r²SCAN+U run on F2FeLi3O8P2V (P-1, no. 2) finished: nearest neighbours (P–O) = 1.51 Å, nearest neighbours (Li–F) = 1.88 Å, nearest neighbours (V–O) = 1.95 Å, nearest neighbours (Fe–O) = 2.07 Å
r²SCAN run on CrMoTa4 (P4/mmm, no. 123) finished: states at Fermi level with spin-orbit coupling = 0.84 per eV per atom
r²SCAN run on GaSc3 (Immm, no. 71) finished: formation energy = -0.36 eV per atom
r²SCAN run on Ca2InMg (Fm-3m, no. 225) finished: unscreened plasma energy of free electrons = 4.63 eV, lowest plasmon = 10.13 eV, plasmonic quality −ε1/ε2 at 633 nm = 0.08, sunlight absorbed by an opaque piece = 37 %, daylight through a 10 nm film = 24 %, mean interband ε2 from 800 to 2500 nm = 28
r²SCAN+U run on F6MoNaPb (P-31c, no. 163) finished: electrons per atom (filled shells, Pb 6s) = 1.9, band centre from the valence band top (filled shells, Pb 6s) = -5.84 eV, electrons per atom (filled shells, Pb 6p) = 0.6, band centre from the valence band top (filled shells, Pb 6p) = -5.09 eV, electrons per atom (filled shells, Mo 4d) = 3.9, band centre from the valence band top (filled shells, Mo 4d) = -2.48 eV
r²SCAN run on AlSc3 (Immm, no. 71) finished: interband ε2 (3 eV) = 11, interband ε2 (5 eV) = 5.3
r²SCAN run on FeNiRh6 (P4/mmm, no. 123) finished: magnetisation = 0.76 T, spin polarisation at Fermi level = -29 %
r²SCAN run on O4SbTa (Pc, no. 7) finished: formation energy = -2.33 eV per atom